First-principles data

formula  symmetry  system  lab value  functional  calculated band gap E_g [eV]
Sc2AlN3  #12  -  -  WC  0.37
B1 CsF  -  ε_biax = +3% in the (001) plane, all other strains zero  unstrained CsF (NaCl structure, Fm-3m): band gap 9.8 eV  HSE06@PBE  7.26